We ran RPBE at r2SCAN's lattice on substitutional silicon on the gallium site next to substitutional tellurium on the phosphorus site in gallium(III) phosphide (GaP) (charge 0, C3v symmetry) and found that its mean Si–P distance over 3 neighbors of the defect Si atom in a 64-site cell with one k-point is 2.304 Å.